Computed values

| compound | space group | system | functional | remark | result |
|---|---|---|---|---|---|
| single Pt adatom at an A step (with a square microfacet) of Hf(0001) | - | - | transition-state theory on RPBE with PBEsol's prefactor | the same calculation in r2SCAN+rVV10 missed its lab check on barriers; the slab's magnetism may be an artefact | k_hop,down per path (T = 25 °C) 1.3e-07 s⁻¹; k_hop,down per path (T = 100 °C) 0.00096 s⁻¹; k_hop,down per path (T = 250 °C) 24 s⁻¹; k_hop,down per path (T = 400 °C) 6700 s⁻¹ |
| non-crystalline In-Zn oxide of metal composition In:Zn = 1:3 | - | O atom (bonded to 4 Zn; 3.50 Å from the defect) at interstitial H (charge +1; as a hydroxyl; nearest metals Zn at 2.4 Å, Zn at 2.5 Å, Zn at 2.7 Å, In at 2.8 Å and Zn at 3.0 Å) | HSE06 on r2SCAN geometries | such values missed their lab check; a learned potential made the glass | ¹⁷O NMR quadrupolar coupling parameter C_Q 3.03 MHz |
| bare GaAs(111)B surface in its (2×2) phase | - | reaction Zn(CH3)2(g) → ZnCH3* + CH3* (dissociative adsorption) at two atoms of one trimer (bare As and bare As), 1.66 nm² cell | transition-state theory on r2SCAN+rVV10 | this method missed its lab check on barriers | log10 of the reaction rate per free site in s⁻¹ from the gas at 1 Torr and 400 °C -2.6; log10 of the reaction rate per free site in s⁻¹ from the gas at 1 Torr and 550 °C -1.8; log10 of the reaction rate per free site in s⁻¹ from the gas at 1 Torr and 700 °C -1.2; log10 of the rate constant in s⁻¹ from the adsorbed state at 400 °C 6.3; log10 of the rate constant in s⁻¹ from the adsorbed state at 550 °C 7.4; log10 of the rate constant in s⁻¹ from the adsorbed state at 700 °C 8.2 |
| In-Ga-Zn oxide (amorphous, 2:1:2 metal atomic ratio) | - | Zn atom (bonded to 4 O; 2.50 Å from the defect) at interstitial H (charge +1; as a hydroxyl; nearest metals Zn at 2.5 Å, Zn at 2.5 Å, Ga at 2.5 Å, In at 2.7 Å and In at 3.2 Å) | LAK on r2SCAN geometries | such values missed their lab check; a learned potential made the glass | ⁶⁷Zn quadrupole coupling C_Q (eQV_zz/h) 19.3 MHz |
| CoSi2 (cobalt disilicide) | Fm-3m, no. 225 | single additional Zn atom, having taken the site of one Co, which it pushed off | PBEsol + defect scattering theory | not checked against measurements; less reliable, as a host atom has left its site | Δρ0/c in the dilute limit 13.2 μΩ cm per at.% |
| non-crystalline In-Zn oxide of metal composition In:Zn = 1:2 | - | O atom (neighbours Zn at 2.00 Å (which has 4 O), In at 2.13 Å (5 O), In at 2.19 Å (6 O), In at 2.20 Å (5 O)), defect-free, quenched sample 4 | LAK ΔSCF on r2SCAN geometries | not checked against measurements; a learned potential made the glass | ΔEB(O 1s) with respect to the pristine-film O average 0.21 eV |
| elementary step SiH4* → SiH3* + H* on TaSi2(10-12) (Si termination) with N(CH3)2 pre-adsorbed at 3.9 per nm² | - | 1.53 nm² cell | r2SCAN+rVV10//rev-vdW-DF2 | not checked against measurements; the layer rearranges into a higher form than its reference, and a lower one may exist; the surface itself rearranges | reaction energy at infinite separation of the adsorbed species -0.55 eV |
| hydroxylated β-Ga2O3(010) surface (5.8 terminal OH nm⁻², 5.8 bridging OH nm⁻²) | - | reaction O-H* + Ga(NMe2)3 → O-Ga(NMe2)2* + HNMe2 (first ligand exchange), 1.37 nm² cell | HSE06-D3(BJ)//r2SCAN+rVV10 | not checked against measurements; a surface atom is also pulled from its site; other bonds change too | net reaction energy including product desorption, from separated reactants to separated products -1.71 eV; product desorption energy -0.01 eV |
| amorphous In-Ga-Zn oxide (In:Ga:Zn = 1:2:1) | - | Ga atom (neighbours O at 1.84, 1.89 and 1.91 Å; H at 1.55 Å; nearest metal Zn at 2.95 Å; 1.55 Å from the defect) at an O vacancy holding one H (charge +1; as H on metal; the missing O was bonded to 1 In and 2 Ga; nearest metals Ga at 1.8 Å, Ga at 2.2 Å, In at 3.3 Å, In at 3.4 Å and Ga at 3.5 Å) | LAK on r2SCAN geometries | such values missed their lab check; a learned potential made the glass | ⁷¹Ga NMR quadrupolar coupling parameter C_Q -28.7 MHz; η (EFG) 0.19 |
| clean Al(111) | - | reacted CO2 (split into O (on Al) and CO (on Al)), coverage 0.91 per nm² | r2SCAN on r2SCAN+rVV10 geometries | other products may be lower | surface work function in the presence of the adsorbate 4.14 eV |
| clean (0001) surface of β-Si3N4 | - | surface Si atom (bonded to 3 N, and to N of the adsorbate; 0.2 Å below the adsorbate-free surface's top heavy atom; one of 2 alike) beside reacted SiMe2(NMe2)2 (split into C6H17N2Si (on N and Si) and H (on N)), coverage 0.67 per nm² | r2SCAN ΔSCF on r2SCAN+rVV10 geometries | its lab check passed, but had no case like this; the surface is metastable, as it has a lower form; other products may be lower | Si 2p3/2 BE (vs. E_vac of the adsorbate-free surface, one-point calibration to experiment) 107.52 eV; Si 2p3/2 core-level shift with respect to the substrate line 0.71 eV; Si 2p3/2 initial-state shift vs. the substrate line 0.74 eV; final-state (screening) contribution to the Si 2p3/2 binding energy shift from the substrate line -0.03 eV |
| gaseous Rh(SiH2Cl)(C2H4)2(acac)Cl | - | acac: acetylacetonate | ωB97X-D3(BJ) | - | dipole moment 4.97 D |
| Si(111), with one H on each top Si atom, then modified (added HF: 1.7 per nm²) | - | recoil ejection of Si(SiH)F2 from the surface, kick along the outward normal to the group Si(SiH)F2 as a whole, which has 3 Si-Si bonds to the surface and whose Si lies 2.98 Å below the highest atom, 1.15 nm² cell at 0 K, one trajectory after a recoil of 24.88 eV | r2SCAN molecular dynamics | - | normal component of the Si(SiH)F2 kinetic energy after 63.56 fs 6.39 eV; normal component of the Si(SiH)F2 kinetic energy after 74.91 fs 6.46 eV |
| unsupported (111) nanosheet comprising 3 cationic layers of orthorhombic Pca21-HfO2 | - | polar axis c, with 4 × (O replaced by 2 F) on each face per 45 Å² cell | r2SCAN+rVV10 | not checked against measurements; it may have no barrier to the lower form; only metastable | normalised mid-film polar displacement δ/δ_bulk along the bulk displacement direction 77 %; size of the in-plane polar shift between the cation and anion sublattices in the middle of the film 0.194 Å; cation off-centring towards the positive face, measured relative to the anions at the film centre 0.118 Å |
| Bi on Ir's site in amorphous Ir45Ta55 | - | mean over sites | PBEsol on r2SCAN geometries | not checked against measurements; a learned potential made the glass; only 1 site gave a value; sites were chosen for an easy hop of the host's atom | binding energy to a neighboring Ir vacancy (positive = attractive) 0.35 eV; vacancy exchange barrier with a neighboring Ir vacancy 0.32 eV |
| amorphous HfAl2O5 | - | one N2 molecule, at one cell's bottleneck, in a ring of 3 Al, 2 Hf and 5 O atoms, centred 1.62 Å from the nearest atom of the undisturbed glass, closest contact N to O 2.20 Å | transition-state theory on r2SCAN+rVV10 | not checked against measurements; a learned potential made the glass; bonds of the glass change; for the intact gas, which may also react with the glass; uncertain by an order of magnitude or more; a real film may be far more permeable | log10 of that cell's dilute-gas permeability in mol/(m s Pa) at 25 °C -91.6; log10 of that cell's dilute-gas permeability in mol/(m s Pa) at 200 °C -63.5; log10 of that cell's dilute-gas permeability in mol/(m s Pa) at 400 °C -49.3 |
| non-crystalline Ga-Zn oxide of metal composition Ga:Zn = 5:1 | - | O atom (neighbours Ga at 1.84 Å (which has 4 O), Ga at 1.90 Å (5 O), Ga at 2.05 Å (5 O)), defect-free, quenched sample 8, 1 eV broadening, energy scale calibrated to ZnO's measured peak | r2SCAN with a full core hole | not checked against measurements; a learned potential made the glass | O K-edge σ_abs at peak 1 of 3 1.04 Mb; O K-edge absorption cross section at the 2nd of 3 peaks 0.87 Mb; O K-edge NEXAFS cross section at the 3rd of 3 maxima 0.34 Mb |
| Si vacancy near the interface of pseudomorphic Si0.5Ge0.5 on Si(001) | - | 7.5 Å into the Si from interface 1, at a site bonded to 4 Si | DFT-r2SCAN | one site in one model; the same calculation in HSE06 missed its lab check | effective correlation energy U_eff at charge state +1 0.06 eV; effective correlation energy U_eff at charge state 0 0.43 eV; effective correlation energy U_eff at charge state -1 0.12 eV |
| InGaZnO4:Sb (R3m, 11.1% substitution on the Ga site, [Sb] = 1.4×10²¹ cm⁻³) | - | crystal with Ga and Zn in separate layers, periodic array of neutral dopants, at the undoped r2SCAN lattice, site symmetry m, no spin-orbit coupling | DFT-r2SCAN | not checked against measurements; another form is close in energy, and other methods may prefer it; the conduction band edge is ill-defined | energy shift on doping of the lowest component of the split conduction band minimum -0.708 eV; Bloch spectral weight of the lowest-lying level of the split CB edge 69 %; doping-induced shift of the second-lowest level of the split conduction band edge 0.961 eV; spectral weight of the second-lowest level formed by splitting of the conduction band edge Ec 30 % |
| zinc blende ZnS | - | Au_i center, with the pure elements as reservoirs | rev-vdW-DF2 with HSE06 band edges | a lower state may be missing; not checked against measurements | defect formation energy at mid-gap 2.71 eV; defect charge state q (EF at midgap) 1 e |
| free-standing monolayer 2H-WSe2 with S replacing Se next to a vacancy of Se in the opposite Se plane | - | - | DFT-HSE06 | not checked against measurements | binding energy (energy released on pairing) for neutral defects 0.08 eV |
| clean GaN(10-10) surface | - | surface N atom (bonded to 3 Ga, and to N of the adsorbate; 0.1 Å below the adsorbate-free surface's top heavy atom) beside intact adsorbed N2O, coverage 1.01 per nm² | PBEsol ΔSCF on r2SCAN+rVV10 geometries | its lab check passed, but had no case like this | N 1s BE (vs. E_vac of the adsorbate-free surface, one-point calibration to experiment) 403.17 eV; N 1s core-level shift with respect to the substrate line 1.09 eV |
| the reaction MoF6* + SiH3* → MoF5* + SiH3F* on Si-terminated Mo5Si3(110) | - | - | rev-vdW-DF2 | this method missed its lab check; a lower path, on which other bonds change too, may exist; further bonds break past the saddle | transition-state energy relative to the separately adsorbed reactants 1.61 eV |
| Ca-Zr co-doped wurtzite GaN with 8.33% Ca and 8.33% Zr on the cation sites | - | (0001) film at +2% biaxial strain, one quasi-random Ga40Ca4Zr4N48 cell, uniform polarization reversal through the layered hexagonal structure | DFT (LDA) | not checked against measurements | ferroelectric switching barrier 332.0 meV per formula unit; total energy change on polarization reversal with the dopant configuration frozen 10.2 meV per formula unit; spontaneous polarization Ps (half the switched charge along c) 116.0 μC/cm2 |